Calculated properties

[DFT (PBEsol)] In3AlP2As2 (space group Fmm2), Amm2 chemical order, 50% hetero-pairs: volume = 25.3 Å³/atom